1. gaseous SOCl2, name: thionyl chloride: r2SCAN-D4//ωB97X-D3(BJ) (remark: this method's mean absolute error is over its lab check's limit) EA_adiab 2.59 eV